NbPbSi2C2Sn2 (No. 6), SL with (m, n) = (2, 2) by PBEsol => atomic volume 17 Å³/atom